1. Zr at the Σ5 (310)[001] symmetric tilt grain boundary in bcc Mo, substituting for Mo 1.2 Å from the boundary plane, one solute atom per 0.78 nm²: r²SCAN (remark: this method missed its lab check) segregation energy from a substitutional site in bulk Mo (negative if bound) -0.11 eV
2. C₂H₆ on beta-Si₃N₄ (0001) having 6.0 NH₂/nm² plus 6.0 NH/nm², associative (non-dissociative) adsorption at 0.67 nm⁻²: r²SCAN+rVV10 shortest nonbonded distance from adsorbate H to surface H 2.40 Å, largest change in C-H bond length on adsorption 0.002 Å, largest change in C-C bond length on adsorption 0.001 Å
3. amorphous HfO2, reaction Hf-O + H2 → Hf-H + H-O of one molecule with one Hf-O bond, at one 2.2 Å bond picked as typical, with the attacked Hf bonded to 8 O, and the leaving O to 3 Hf at angles of 103° and 144° to the bond: transition-state theory on r²SCAN+rVV10 (remark: not checked against measurements; a learned potential made the glass; other bonds change too; the search is unsure in glasses with a metal; includes the molecule's move from another atom, where it may react more easily; rough, as the saddle's unstable mode wasn't resolved; the attacked bond doesn't fully break; a higher saddle may lie on the way; no tunnelling or back reaction) log10 of the rate constant in s⁻¹ (once the molecule is beside the bond, 400 °C) -5.1, log10 of the rate constant in s⁻¹ (once the molecule is beside the bond, 900 °C) 2.0
4. originally adsorbate-free Ge(100) with buckled dimer rows in p(2×2) order, with 3.1 Br nm⁻² added by adsorption, removal of one surface atom as GeBr2(g), 1.28 nm² surface cell: r²SCAN+rVV10 (remark: not checked against measurements; an upper bound) removal energy (at the easiest site found, with any ligands taken from the surface) 3.84 eV
5. SiHCl₂ on Si-terminated CoSi₂(111) with a preadsorbed CH₂CHCH₂ density of 6.3 × 10¹⁴ cm⁻², surface cell area 1.12 nm²: rev-vdW-DF2 (remark: this method missed its lab check on clean surfaces; the surface itself rearranges; an adsorbed state may be short-lived; the search may have missed a lower arrangement of the layer; it binds differently on the clean surface) change in adsorption energy from the clean surface (positive if weaker) 2.18 eV
6. clean RuAl(110) surface, surface Ru atom (bonded to 6 Al and 4 Ru, and to 2 F of the adsorbate; 0.1 Å above the adsorbate-free surface's top heavy atom) beside reacted CF3 (split into CF (on Ru) and 2 × F (on Al and Ru)), θ = 1.00 nm⁻²: r²SCAN on r²SCAN+rVV10 geometries (remark: other products may be lower) Bader charge of Ru (ground state) -1.21 e, Bader charge of Ru (with the core hole, counting its charge) -1.11 e
7. bare Ru(0001) versus AlN(0001), with NH2 on three in four of the top Al atoms and NH3 on the rest, initial uptake of tricarbonyl(trimethylenemethane)ruthenium after the inhibitor acetylacetone (enol) (100 Pa; a layer with a one-molecule gap in each cell wherever it stays), precursor at 10 Pa: transition-state theory on r²SCAN+rVV10 (no better than guessing on published processes) (remark: this method missed its lab check on sticking probabilities; first steps on ideal surfaces, not a film's selectivity; this approach missed its lab check on selectivity; uptake on AlN may be too low; uptake on Ru(0001) is rough) log10 of the uptake rate on Ru(0001) over that on AlN (150 °C) 19.8, log10 of the uptake rate on Ru(0001) over that on AlN (250 °C) 16.7, log10 of the uptake rate on Ru(0001) over that on AlN (350 °C) 14.5
8. Hf2Si (space group I4/mcm), Hf on Si's site paired with one Si vacancy: RPBE (remark: not checked against measurements) binding energy (positive if they attract) (Si vacancy and Hf on Si's site) 0.75 eV
9. borosilicate glass with four B to 15 Si (modelled as Si30B8O72), reaction B-O + HF → B-F + H-O of one molecule with one B-O bond, at one 1.36 Å bond picked as typical, with the attacked B bonded to 3 O, and the leaving O to 1 B and 1 Si at an angle of 145° to the bond, with the molecule beside it, before it reacts: r²SCAN+rVV10 (remark: the glass is a bond-switching model) Bader charge of the attacked B 2.43 e, Bader charge of the leaving O -1.63 e, Bader charge of the molecule's F -0.80 e, Bader charge of the transferred H 0.76 e
10. phosphorus–osmium neutral-atom pair in isolation, lowest electronic state found, head-on collision, vs. center-of-mass energy: scalar-relativistic r²SCAN (remark: not checked against measurements) distance of closest approach (at 1000 eV) 0.577 Å, distance of closest approach (at 3000 eV) 0.4062 Å
11. vapor-phase conversion of TaF₅ to Ta(N(CH₃)₂)F₄ by protonolysis with HN(CH₃)₂ (byproduct HF): CCSD(T)//ωB97X-D3(BJ) (remark: the same calculation in ωB97M-V missed its lab check on transition metals' reaction enthalpies) reaction enthalpy at 298 K 39.2 kJ/mol
12. (-201) surface of θ (C2/m) Al2O3, bare, lowest termination found: r²SCAN+rVV10 (remark: not checked against measurements) surface energy 1.63 J/m²
13. RhF₅ adsorbate on the Al/Rh-terminated RhAl(110) facet: optB88-vdW//rev-vdW-DF2 (remark: the same calculation in rev-vdW-DF2 missed its lab check on binding energies) harmonic free energy of adsorption at 10 Pa (200 °C) -6.30 eV, harmonic free energy of adsorption at 10 Pa (300 °C) -6.05 eV, harmonic free energy of adsorption at 10 Pa (400 °C) -5.80 eV
14. α-cristobalite SiO2(101) with 4.9 single silanols per nm², C atom (in C8H19MoN2; bonded to N and 3 C; one of 2 alike) of the adsorbed product of the step O-Mo(NtBu)2(NMe2)* → O-MoH(NtBu)2* + MeN=CH2 (earlier: Mo(NtBu)2(NMe2)2 binds at O-H and loses NMe2 as HNMe2), coverage 0.61 per nm²: HSE06 ΔSCF on r²SCAN+rVV10 geometries (remark: its lab check passed, but had no case like this; the product may have lower forms) core-level C 1s binding energy (from the vacuum level of the adsorbate-free surface, calibrated to one measured line) 291.27 eV
15. InGaZnO₄ in the amorphous state, O atom (bonded to 1 In and 2 Ga; 3.66 Å from the defect) at an O vacancy (charge 0; the missing O was bonded to 1 In, 1 Ga and 1 Zn; nearest metals Ga at 1.8 Å, In at 2.1 Å, Zn at 2.4 Å, Ga at 2.8 Å and Ga at 3.2 Å): r²SCAN (remark: such values missed their lab check; a learned potential made the glass; it may ionize in a larger cell) quadrupole coupling C_Q of ¹⁷O 4.21 MHz, field-gradient asymmetry η 0.37
16. oxygen vacancy located in the (11-20) 180° domain wall of wurtzite-structure ZnO, IDB in the armchair configuration, defect charge q = +2, DW area of 116 Å² per defect: r²SCAN+rVV10 (remark: not checked against measurements; uncorrected for its images' field, which can attract the wall) binding energy to the wall (positive if they attract) 0.196 eV, size of its energy difference between the two domains 0.000 eV